Computed values

Compound  Space group  Theory  Remark  ΔEf [eV atom⁻¹]
tetragonal Tl2MnSnS4  I-42m  HSE06  -  -0.62
BaPtSO6  P312  RPA@r2SCAN  -  -1.39
rhombohedral KRb2BiF6  R3  r2SCAN+D3(BJ)  doubtful: it includes the strain energy of another functional's geometry  -2.84
cubic Mo2Ru  Fd-3m  revTPSS  doubtful: it includes the strain energy of another functional's geometry  0.38
Mo2IrNi  Cmmm  r2SCAN+rVV10  doubtful: it includes the strain energy of another functional's geometry  -0.12
hexagonal Ti3Cd  P63/mmc  r2SCAN  -  0.05
orthorhombic Nb3Mo3PtAl  Pmm2  PET-OMat-S (machine-learned potential)  -  -0.26
LaMn2Ga2  I4/mmm  HSE06  not the ground state  -0.44
tetragonal Na3BiS4  I-42m  rev-vdW-DF2  -  -0.70
rhombohedral ordered In0.2Al0.8Sb0.6As0.4  R3m  optB88-vdW  doubtful: it includes the strain energy of another functional's geometry  -0.28
rhombohedral BeHgMg2S4  R3m  LDA  -  -1.02
Nb2CoSi2  Immm  HSE06  -  -0.67